Computed values

formula & space group & functional & bulk modulus B [GPa] \\
\hline
dicerium tricarbide & I-43d & GGA-PBE & 115 \\
BaHf(BO3)2 & R-3c & r²SCAN & 100 \\